DFT results

Compound, Symmetry, Case, Functional, Result
silver metagermanate, Cmc2₁, -, DFT (r2SCAN), isochoric specific heat at 298 K 0.362 J/(g K)
magnesium dititanate, C2/c, electron carriers, r2SCAN + spin-orbit coupling, highest power factor over relaxation time (300 K) 16 ×10¹⁰ W/(m K² s); highest power factor over relaxation time (600 K) 28 ×10¹⁰ W/(m K² s); highest power factor over relaxation time (900 K) 30 ×10¹⁰ W/(m K² s)
BaAg2GeSe4, I222, -, r2SCAN+rVV10, formation energy -0.8 eV/atom
CsGaHP3O10, C2, -, hybrid DFT (HSE06), electronic permittivity 2.36; refractive index 1.54; birefringence 0.024; reflectance below the gap 0.045; electronic polarisability 17.1 Å³ per formula unit